Calculations on NaBeSb (P-6m2, #187) with r²SCAN yield a calculated minimum direct band gap of 1.852 eV. With HSE, we obtain for Cu2GeSTe2 (Imm2, #44) (remark: without LO-TO splitting) a highest phonon wavenumber at q = 0 (without LO–TO splitting) of 277 1/cm. Calculations on V2Nb2CN3 (Pmm2, #25) with SCAN (remark: doubtful: it includes the strain energy of another functional's geometry) yield a formation enthalpy of -1.03 eV/atom. With PET-OMat-S (machine-learned potential), we obtain for BaAsSi (P-6m2) an incompressibility of 42 GPa.